r2SCAN+rVV10 gives Pr4O3I4 (space group Pmm2) a nearest-neighbour bond length d(Pr–O) of 2.35 Å and a nearest-neighbour bond length d(Pr–I) of 3.40 Å.
r2SCAN predicts that K2MgAu4S4 (space group Ibam) has a nearest-neighbour bond length d(Au–S) of 2.31 Å, a nearest-neighbour bond length d(Mg–S) of 2.52 Å and a nearest-neighbour bond length d(K–S) of 3.29 Å.
r2SCAN predicts that RuZrB4 (space group Cmmm) has a first-neighbor distance r(B–B) of 1.69 Å, a nearest-neighbour bond length d(Ru–B) of 2.21 Å and a nearest-neighbour bond length d(Zr–B) of 2.55 Å.
r2SCAN predicts that CuPt6Rh (space group C2/m) has a nearest-neighbour bond length d(Pt–Cu) of 2.72 Å, a first-neighbor distance r(Pt–Pt) of 2.72 Å and a nearest-neighbour bond length d(Rh–Pt) of 2.76 Å.
r2SCAN+U gives InCoRbF6 (space group C2/c) a nearest-neighbour bond length d(Co–F) of 1.96 Å, a nearest-neighbour bond length d(In–F) of 2.06 Å and a nearest-neighbour bond length d(Rb–F) of 2.80 Å.
r2SCAN+rVV10 predicts that VPbCsS4 (space group P2_1/m) has a nearest-neighbour bond length d(V–S) of 2.14 Å, a nearest-neighbour bond length d(Pb–S) of 2.89 Å and a nearest-neighbour bond length d(Cs–S) of 3.48 Å.
r2SCAN+U predicts that UCs2I4F2 (space group C2/m) has a nearest-neighbour bond length d(U–F) of 2.04 Å, a nearest-neighbour bond length d(U–I) of 3.11 Å and a nearest-neighbour bond length d(Cs–I) of 3.93 Å.
r2SCAN+rVV10 gives Sr2AuSb2 (space group C2/m) a nearest-neighbour bond length d(Au–Sb) of 2.69 Å and a nearest-neighbour bond length d(Sr–Sb) of 3.30 Å.